Computed values

Compound  Symmetry  Functional  ΔHf [eV atom⁻¹]
ordered In0.5Al1.5SeTe2  Imm2  GGA-PBEsol  -0.19